DFT results

Within HSE06, a silicon vacancy close to the Si(001)/Si₂N₂O interface (0.9 Å into the Si from interface 1, at a site bonded to 2 N + 2 Si) (remark: one site in one model; shallow levels aren't counted; a nearby site is lower; a lower state of another sort isn't counted; includes a wider rearrangement of the stack; the carrier is trapped on other atoms nearby; its rebonding leaves an atom further out short of a bond) is found to have a charge state of lowest formation energy with EF at the silicon valence band edge of 2 e and an equilibrium charge state at EF = EC in Si of -1 e. Zn-site-doped ZnSe (F-43m) with 3.4×10²⁰ Ga atoms per cm³ (1.56% of that sublattice) (neutral dopants in a periodic supercell, undoped r2SCAN lattice parameters, without SOC) was studied in TASK on r2SCAN geometries (remark: not checked against measurements; its carriers are neither clearly free nor bound), where its energy shift of the top of the valence band on doping, with the cores of the host atoms lined up equals -0.014 eV, its unfolded spectral weight of the valence band maximum equals 100 %, its Ga character of the VBM equals 0.1 % and its minority-spin VBM minus majority-spin VBM equals 0.005 eV. Within RPBE, V at the coincidence interface of Mo(110) with O-terminated α-quartz SiO2(0001) (one solute atom per 1.19 nm², matched at 17:6 surface cells, rotated by 4.7°, SiO2 strained by -0.9% and -4.3%) (remark: the same calculation in r2SCAN missed its lab check; an idealized interface, with no sites tried inside the SiO2; the partner has distorted; the conductor would break within itself first; the fracture surfaces are metastable; the bare oxygen-rich face may have a lower form) is found to have a solute-induced change in the work of separation per solute atom in the Rice-Wang model, solute on the Mo side after fracture (negative = embrittling) of 0.45 eV. Within r2SCAN+rVV10, one NH3 molecule in non-crystalline SiOₓ of composition x = 1.75 (Si₄₀O₇₀ cell) (lowest-energy interstitial site of one cell, centre 2.49 Å from the nearest pristine host atom, shortest contact with the host H···O 2.21 Å) (remark: not checked against measurements; the glass is a bond-switching model) is found to have an E_sol (vs. free gas, < 0 if bound) of -0.69 eV and a ZPE term in the dissolution energy of 0.12 eV. Within r2SCAN, the Ba(In) defect in ordered In₀.₅Al₀.₅P (space group P-4m2, #115) is found to have a barium Bader net charge at a total defect charge of +1 of 1.35 e, a barium Bader net charge at a total defect charge of 0 of 1.32 e and a barium Bader net charge at a total defect charge of -1 of 1.31 e. Within rev-vdW-DF2, an ordered monolayer of the carboxylic acid C12H22O2 (R-COOH → RCOO* + H*, R = undec-10-enyl, H* on a surface anion) on bare rutile TiO2(110) (3.49 molecules per nm², 2 per cell) (remark: this kind of calculation missed its lab check; sensitive to the slab's thickness; protons moved, so the layer isn't quite the equation's product) is found to have a monolayer height, measured from the uncoated surface's highest atom to the molecules' highest atom with H omitted of 10.4 Å. Within RPBE//rev-vdW-DF2, the reaction NH₂* + O* → NH* + OH* on Al-terminated D023-ZrAl₃(110) is found to have a barrier height from the separately adsorbed reactants of 1.45 eV. Ge(111):Cl (1 ML Cl on the top Ge atoms) after adsorption of 1.6 O per nm² (lateral cell area of 1.25 nm²) was studied in rev-vdW-DF2//r2SCAN+rVV10 (remark: a rebuilt layer, which a real surface needn't reach; r2SCAN+rVV10 missed its lab check on level shifts), where its change in vacuum level on surface modification, aligned to the potential in the slab interior equals 0.09 eV.